Calculated properties

| crystal | case | theory | remark | I_IR per cell (E ⊥ surface) [km/mol] |
|---|---|---|---|---|
| SiO2(101) (α-cristobalite, 4.9 single silanols/nm²) | band of the bend of OH bonded to Si (mixed with the Si-O stretch of OH bonded to Hf and Si; motion of the slab's own bonds; one mode per cell) at the reacting site after the step O-Hf(OMe)3* + H2S → O-Hf(OMe)2(SH)* + MeOH (earlier: Hf(OMe)4 monomer binds at O-H and loses OMe as MeOH), supercell cross-section 1.6 nm² | rev-vdW-DF2 | not checked against measurements; the product may have lower forms; less sure, as it couples to atoms that were held | 86 |